First-principles data

1. aqueous cleavage of the Si-Si bond of SiH-Si at a corner of a ten-atom cage cut from silicon and capped with H, as on a (111) face (a cluster model of silicon) by water (helped by H3PO4), 1 M etchant, 3 more waters treated explicitly, associative channel: ωB97M-V/C-PCM//B3LYP-D4 (remark: this method missed its lab check) Gibbs energy of activation at 25 °C taken as the largest increase from the reactants or any preceding minimum 169.6 kJ/mol, log₁₀(k_TST/s⁻¹) per bond (25 °C, [etchant] = 1 M) -16.9
2. non-crystalline In-Ga oxide of metal composition In:Ga = 1:1, O atom (bonded to 2 In and 1 Ga; 3.40 Å from the defect) at interstitial H (charge -1; as H on metal; nearest metals Ga at 1.5 Å, In at 2.3 Å, Ga at 3.2 Å, In at 3.3 Å and Ga at 3.3 Å): HSE06 on r2SCAN geometries (remark: such values missed their lab check; a learned potential made the glass; usually not the lowest form at this charge) ¹⁷O quadrupole coupling constant (C_Q) 5.13 MHz
3. ordered Hf0.5Zr0.5O2 (Pc, #7), (Al(Hf) + Al(Hf)) complex, polar orthorhombic phase, Hf and Zr in alternate (001) planes, charge -1, spin 1/2, about C1 symmetry, nucleus: Zr with 7 O at 2.05 to 2.35 Å, 3.52 Å from the atom with the most spin: r2SCAN on HSE06 geometries (remark: this charge is never the stable one; the isotropic part is numerically unsure by about 3 MHz; the isotropic part lacks core polarization; in a test radical the isotropic part was over 25% off the all-electron value) a_iso(⁹¹Zr) 3.26 MHz
4. tantalum heminitride (Ta2N) (P-31m, #162), Ar trapped at a vacancy of Ta: RPBE on rescaled r2SCAN geometries (remark: not checked against measurements; the lowest interstitial has a host atom off its site, which may take a high barrier to reach; in the undisturbed crystal it would dissolve less, bind to vacancies more strongly and perhaps move faster) log₁₀ cv for 50% Ar trapping at 100 °C (cv in vacancies per host atom) -84.5, log₁₀ cv for 50% Ar trapping at 400 °C (cv in vacancies per host atom) -47.0, log₁₀ cv for 50% Ar trapping at 800 °C (cv in vacancies per host atom) -29.6
5. the reaction Hf(CH3O)(MeCp)* → Hf(CH3O)* + (MeCp)* on Hf/N-terminated HfN(100): r2SCAN+rVV10//rev-vdW-DF2 (remark: this method puts whole depositions too far uphill) surface reaction energy ΔE, each adsorbate in its own cell 1.36 eV
6. ordered In0.125Al0.875N (Cm, #8), Au(i), ordered alloy: DD-RSH-CAM closest gold–nitrogen distance, charge state +4 2.11 angstrom, closest gold–nitrogen distance, charge state +1 1.99 angstrom, closest gold–nitrogen distance, charge state -1 2.06 angstrom
7. reaction Ni(CH2CHCH2)(Cp)* → Ni(cyclo[CCHCHCHCH])(CH2CHCH2)* + H* on Al/Ni-terminated NiAl(110) precovered with 5.3 CH3 per nm², surface cell area 0.94 nm²: rev-vdW-DF2 (remark: this method missed its lab check on clean surfaces' barriers) activation barrier relative to the adsorbed reactant 0.98 eV, transition-state energy referenced to the vapour-phase reactant 0.31 eV, transition-state energy relative to that on the clean surface, both referenced to the gas phase 0.13 eV
8. baddeleyite-type hafnium dioxide, (Cu(i) + La(Hf)) complex, spin magnetic moments of 1 and 0 μB in charge states -1 and -2, respectively: DD-r2SCAN + one-dimensional multiphonon theory with HSE06 coupling (remark: one charge is never the lowest (negative U); from an extrapolated curve; such values missed their lab check badly, and real capture can be far faster) electron-capture cross section of the -1 charge state at 300 K, direct multiphonon process 2.2e-16 cm²
9. reaction Al(CH3)3* → Al(CH3)2* + CH3* on Al-terminated RuAl(100) precovered with 2.5 (EtCp) per nm², surface cell area 1.61 nm²: r2SCAN+rVV10//rev-vdW-DF2 (remark: this method puts whole depositions too far uphill; the layer rearranges into a higher form than its reference, and a lower one may exist; an adsorbed state may be short-lived; the search may have missed a lower arrangement of the layer) surface reaction energy ΔE, each adsorbate in its own cell 0.65 eV
10. α-cristobalite SiO2(101) with 4.9 single silanols per nm², band of the bend of OH bonded to Si (the 2nd highest in wavenumber of 6 such; one mode per cell) at the reacting site before the step Si-O-H* + HfCl4 → Si-O-HfCl3* + HCl (earlier: SiCl4 binds at O-H and loses Cl as HCl, then H2O replaces the grafted group's Cl with OH, releasing HCl (three times)), 1.6 nm² cell: DFT-PBEsol (remark: such values missed their lab check in r2SCAN+rVV10) harmonic frequency 1111 cm⁻¹
11. gaseous GaMe2(OSiH3), name: dimethyl(siloxo)gallium: G0W0@ωB97X-D3(BJ)//ωB97X-D3(BJ) ionization energy of occupied level 1, counted from the highest, degenerate levels grouped 10.2 eV
12. α-aluminium oxide (R-3c, #167), Co(i), charge +1, spin 1, about S6 symmetry, nucleus: Al with 6 O at 1.84 to 1.97 Å, 3.68 Å from the atom with the most spin, mean of 6 alike: PBEsol on HSE06 geometries (remark: the isotropic part lacks core polarization) a_iso(²⁷Al) 3.13 MHz, ²⁷Al anisotropic hyperfine constant b (A∥ = a + 2b) 0.53 MHz
13. iridium monosilicide (IrSi) (Pnma, #62), Hf(Ir): optB86b-vdW on r2SCAN geometries (remark: not checked against measurements) dissolution energy of Hf with elemental bulk Hf and Ir as reference states 0.20 eV
14. amorphous In-Zn oxide (In:Zn = 2:1), O atom (neighbours Zn at 1.91 Å (which has 4 O), Zn at 2.01 Å (4 O), In at 2.30 Å (6 O)), defect-free, quenched sample 5, 1 eV broadening, energy scale calibrated to ZnO's measured peak: LAK with a full core hole on r2SCAN geometries (remark: such values missed their lab check; a learned potential made the glass) O K-edge absorption onset at a cross section of 0.25 Mb 531.12 eV, centre of gravity of the oxygen K-edge X-ray absorption spectrum over 528–548 eV 537.86 eV, O K-edge XANES peak energy (peak 1 of 4) 533.8 eV, O K-edge photoabsorption peak location (no. 2 of 4) 536.5 eV, O K-edge photoabsorption peak location (no. 3 of 4) 539.5 eV, photon energy of the 4th of 4 absorption maxima at the oxygen K edge 543.6 eV
15. wurtzite gallium(III) nitride, (V(Ga) + Mg(Ga)) complex, spin magnetic moments of 2 and 1 μB in charge states +2 and +1, respectively: DD-r2SCAN (remark: the same atoms are lower as another defect) double donor level (+/2+) above Ev 0.79 eV, double donor level (+/2+) below Ec 2.90 eV
16. InAlP2 (P-4m2) with Zn on 3.12% of the Al sites (3.4×10²⁰ cm⁻³), ordered alloy, periodic array of neutral dopants, at the undoped r2SCAN lattice, no spin-orbit coupling: LAK on r2SCAN geometries (remark: the same calculation in HSE06 missed its lab check) calculated doping-induced band gap change between the host-like band edges -0.028 eV